Hf2S5 in P-1 by r²SCAN+rVV10 -> magnetic moment 0.0 Bohr magnetons per atom
scandium oxide bromide (ScOBr) in P213 by r²SCAN+D4 -> bulk modulus B 102 GPa
Mg3(BO3)(CO3)(OH) in C2 by HSE06 -> theoretical direct band gap 6.85 eV, crystal density 2.84 g/cm^3, energy relative to the most stable decomposition products 57 meV per atom
CaGeP2 in I-42d by HSE06 -> theoretical bandgap energy 1.5 eV
barium ruthenium phosphide Ba3Ru2P4 in Aem2 by r²SCAN -> theoretical bandgap energy 0.0 eV
scandium indium oxide ScIn3O6 in P-1 by r²SCAN -> E_f -2.3 eV/atom
cadmium(II) selenide (CdSe) in I432, start: HSE06 by G₀W₀@HSE06 -> min. E_g^dir (G0W0, HSE06 start) 2.18 eV, E_g^dir − E_g (HSE06+G0W0) 0.00 eV; vs experimental value: CdSe (wurtzite, P63mc): band gap 1.73 eV (at Γ)
NiAgZnBi2 intermetallic in P1 by r²SCAN+rVV10 -> E_f 0.0 eV/atom
Sn3NbTe5 in Cmcm by r²SCAN+rVV10 -> max. atomic moment 1.52 μB, μ_0M 0.00 T, absolute value of the spin polarization at E_F 0.00 %, E(lowest non-FM order) − E(FM) -174 meV per magnetic atom
bismuth zinc rhodium oxide BiZn2RhO5 in Cmcm by r²SCAN+rVV10 -> E_f -1.3 eV/atom
Y2ZrGeTe6 in Fdd2 by r²SCAN+rVV10 -> magnetic moment 0.0 Bohr magnetons per atom
Cu2MnTiO6 in P2/m by r²SCAN+U -> mean atomic volume 10 Å³ per atom
Mn3SiSe5 in P21 by r²SCAN+rVV10 -> crystal density 4.36 g/cm^3, energy relative to the most stable decomposition products 33 meV per atom, cohesion energy 3.95 eV/atom
ilmenite-type cadmium metastannate by HSE06 -> theoretical direct band gap 2.87 eV; vs experimental value: band gap 3.07 eV (ilmenite)
Fe3Pt4Cu intermetallic in P4/mmm, (112) face by r²SCAN -> work function Φ 5.0 eV
CoCuBe in P4/mmm by PBEsol -> mean atomic volume 10 Å³ per atom
Cu5GaO3S in P21/c by PET-MAD, harmonic, on a structure that the potential relaxed and DFT didn't -> minimum optical mode frequency at Γ from a machine-learning force field (MLFF, imaginary modes negative) 12 1/cm, MLIP highest zone-center phonon frequency without the non-analytical correction 733 1/cm, lowest phonon frequency at cell-doubling wavevectors from a machine-learning potential (negative if imaginary) 6 1/cm, frequency of the most unstable phonon mode with a machine-learned interatomic potential (negative, or 0 if all modes are stable) 0 1/cm, highest phonon frequency from a machine-learned interatomic potential 733 1/cm, mean phonon frequency ⟨ω⟩ (MLIP) 267 1/cm
strontium copper tungsten oxide Sr3Cu2WO9 in P-3m1 by r²SCAN+U -> E_f -2.2 eV/atom
Cu2HgSiTe2S2 (101) in C2 by r²SCAN -> γ_surf 0.3 J/m^2
barium ruthenium oxide BaRu6O12 in I4/m by r²SCAN -> bulk modulus B 154 GPa
Ba2Sb2Te3 in R-3m by r²SCAN+rVV10 -> mean atomic volume 43 Å³ per atom
ZnGaAlO4 in P3m1 by r²SCAN -> theoretical direct band gap 2.39 eV
Cr3Th4N8 in I4/mmm, double counting: following, bands: pbesol, kelvin: 600 by PBEsol+DMFT at 600 K -> magnetic-ion character at the poorer band edge in DMFT, set to 0 if gapless or if a wide band determines the gap 0.00 %
RuV2O5 in R-3m by r²SCAN+U -> E_f -1.8 eV/atom